{"compound": "monoclinic hafnia", "space_group": "No. 14", "system": "defect pair of a sulfur dopant on an oxygen site and a titanium dopant on a hafnium site, in its lowest form at each charge", "method": "r²SCAN", "remark": "the supercell may bias an open shell's anisotropy; not checked against measurements", "lowest principal elastic dipole moment at charge -1 and E_F = E_v (positive sign: defect expands the lattice) [eV]": 0.5, "middle eigenvalue of the elastic dipole tensor, charge state -1, E_F at the valence band maximum (positive for lattice expansion) [eV]": 14.3, "largest elastic dipole eigenvalue at charge -1, Fermi energy at the valence-band maximum (positive if the lattice expands) [eV]": 17.4}